First-principles data

Q: What does r2SCAN+rVV10 give for the added Al atom (originally bonded to 5 F) carrying 2 THF on α-AlF3(01-12) with one added AlF3 unit (1.92 nm² cell) (remark: a state may be metastable)?
A: The Bader charge of the Al atom is 2.63 e, the total ligand charge from Bader analysis is 0.10 e, the outward displacement of the Al atom is 0.70 Å, the shortest aluminum–surface bond length is 1.78 Å and the residual coordination number of the Al atom to the surface is 2.